Calculations on Cs2RbCrCl6 [Fm-3m] with HSE yield a largest sphere-integrated Cr moment magnitude of 2.75 Bohr magnetons.

With HSE, we obtain for LaTi11O20 [P-1, #2] a largest sphere-integrated Ti moment magnitude of 0.65 Bohr magnetons.